{"formula": "Fe6Rh2N", "sg": "I4/mmm", "xc": "r²SCAN", "largest atomic moment [μB]": 3.23, "magnetisation [T]": 2.10, "size of the spin polarisation at Fermi level [%]": 45, "lead of parallel spins over the best other order [meV per magnetic atom]": 28}